First-principles data

Calculations on germanium telluride (space group R3m, no. 160) (polar rhombohedral structure, in uniaxial strain normal to (0001), lateral lattice held) with RPBE (remark: not checked against measurements; the functionals may not fail in the same way) yield an ideal strength under uniaxial strain (first maximum of the true stress) of 0.88 GPa and an engineering tensile strain at peak stress of 9.0 %.